First-principles data

Compound & Space group & Theory & Result \\
\hline
KAm2Cl6 & P-31m & r²SCAN+rVV10 & calculated Eg (insulating spin channel) 6.19 eV \\
VMoCrMn & F-43m & r2SCAN & formation energy per atom 0.0 eV per atom \\
CuAuZn2 & I-4m2 & r2SCAN & DOS at EF 0.22 per eV per atom \\
NdCuOTe & P4/nmm & r2SCAN & zz component of the Cu electric-field-gradient tensor in its principal axis system -0.66 ×10²¹ V/m²; ηQ(Cu) 0.00; magnitude of the Cu quadrupole coupling constant 3.50 MHz; highest Cu NQR frequency 1.75 MHz; zz component of the O electric-field-gradient tensor in its principal axis system 0.40 ×10²¹ V/m²; ηQ(O) 0.00 \\
RhRuF6 & P312 & r²SCAN shifted to the HSE06 gap & index of refraction at 589 nm for light polarized perpendicular to the c-axis 2.37; refractive index at 589 nm for light polarized along c 2.65 \\
LaGaAl & Pnma & r2SCAN & imaginary part of the interband dielectric function at 0.5 eV 59; imaginary part of the interband dielectric function at 0.75 eV 45; imaginary part of the interband dielectric function at 1 eV 32; imaginary part of the interband dielectric function at 1.25 eV 31; imaginary part of the interband dielectric function at 1.5 eV 31; imaginary part of the interband dielectric function at 2 eV 22 \\
BaSr2Au6 & P6/mmm & HSE06 & calculated band gap 0.0 eV \\
LaPdBi & F-43m & r²SCAN+rVV10 & splitting of the top two valence bands 0.00 eV \\
C5H13Cl3N2Zn & P21 & r²SCAN+rVV10 & shear modulus 5.5 GPa; tensile modulus 14.8 GPa; Poisson's coefficient ν 0.34; calculated density 1.78 g/cm³; bulk modulus under hydrostatic loading 14.6 GPa; elastic anisotropy index Aᵁ 2.2 \\
Ti2Zn3Ga3 & Pmmm & r2SCAN & real permittivity ε′ at 633 nm 9.8; imaginary relative permittivity (2nk) at 633 nm 21 \\
MgMnPdPt & I-4m2 & r2SCAN & plasma energy ħω_p 3.79 eV; vF,rms 6.17 ×10⁵ m/s; ρλ 22.3 ×10⁻¹⁶ Ω m²; plasma frequency along the direction where it is lowest 3.60 eV; max. plasma freq. 4.13 eV; product of bulk resistivity and mean free path (ρ0λ) along the optimal axis 18.7 ×10⁻¹⁶ Ω m² \\
SrSn2 & Fd-3m & r2SCAN & bare conduction-electron plasma energy Ep 4.90 eV; lowest bulk plasmon energy 12.08 eV; −ε1/ε2 at 633 nm 1.9; solar absorptance of an opaque sample 21 %; visible light transmission (VLT) through a 10 nm film 44 %; interband ε2 averaged over 800–2500 nm 30 \\
C30H28CuN8O6S2 & P-1 & r²SCAN+rVV10 & effective mass of electrons in the layer plane 25 mₑ; electron density-of-states effective mass 11 mₑ; NC (300 K) 9.1e+20 cm^-3; CB1–CB2 separation within the CBM spin channel 0.01 eV; energy offset to the CBM of the other spin channel 0.03 eV; effective mass of holes 9.7 mₑ \\
AlTiN2 & P4/mmm & r2SCAN & Bader volume averaged over Al sites 3.5 Å^3; Bader volume averaged over Ti sites 7.3 Å^3; Bader volume averaged over N sites 12.6 Å^3 \\
La3CuGa3 & C2/m & r2SCAN & mean net atomic charge of La from Bader analysis 1.31 e; mean net atomic charge of Cu from Bader analysis -0.68 e; mean net atomic charge of Ga from Bader analysis -1.09 e \\
TeSe5 & C2 & r²SCAN+rVV10 & effective electron mass at 11° to the ab-plane normal 0.13 mₑ; electron mass 11° off the a-axis 0.25 mₑ; conduction-band effective mass along b 0.28 mₑ \\